tetragonal Co$_{2}$PtTiSi$_{2}$ (P$\bar{4}$m2) by DFT (LDA) -> formation energy -0.32 eV/atom
Au5Zn4Al (P4/mmm) by DFT-HSE06 -> calculated band gap 0.00 eV
tetragonal ZnHfN$_{2}$ (I4$_{1}$/amd) by PET-MAD-S 1.6 (machine-learned potential) -> formation energy -1.15 eV/atom
PbMgZn2Te4 (P3m1) by DFT-r2SCAN -> volume 33.8 Å³/atom